DFT results

compound, symmetry, system, functional, result
Ba2CdZnO2S2, P3m1, "(11-20) surface, 8.2 Å film", HSE, E_vac − E_CBM 1.72 eV
Ge4Si, C2/m, "neutral silicon on the germanium site (Si(Ge)) (site 3 of 4), supercell of 30 atoms", r²SCAN, average nearest-neighbor outward relaxation at the defect site -0.041 angstrom; maximum host-atom displacement 0.042 angstrom
Ir-Co compound Ir2Co, C2/m, "(100) slab, 18.6 Å thin film", r²SCAN+rVV10, magnetization M 0.91 μ_B/atom
La2CoSiGe, Cm, -, PET-OMat-S (machine-learned potential), heat of formation -0.66 eV per atom